[GGA-PBEsol] hydrogen-terminated silicon (100)-(2×1) with one hydrogen atom at each end of every dimer, band of the Si-H stretch of SiH bonded to three Si (the lower in wavenumber of 2 such; one mode per cell) at the reacting site after the step Si-H* + Mo(NtBu)2(NMe2)2 → Si-Mo(NtBu)2(NMe2)* + HNMe2, 1.2 nm² surface cell (remark: the product may have lower forms): mean length of the stretching bonds = 1.511 Å
[harmonic transition-state theory on optB88-vdW//rev-vdW-DF2] elementary step AlH(CH3)2* → Al(CH3)2* + H* on the Al-terminated (110) surface of Al3Ti at a preadsorbed Al coverage of 17.1 nm⁻², supercell area of 1.4 nm² (remark: the same calculation in rev-vdW-DF2 missed its lab check on clean surfaces' barriers): log10 of the forward rate constant in s⁻¹ (200 °C) = 7.3, log10 of the forward rate constant in s⁻¹ (300 °C) = 8.2, log10 of the forward rate constant in s⁻¹ (400 °C) = 8.9, log10 of the backward rate constant in s⁻¹ (300 °C, per site at unit coverages) = 11.0, log10 of the reaction probability per collision from the gas (300 °C) = 0.0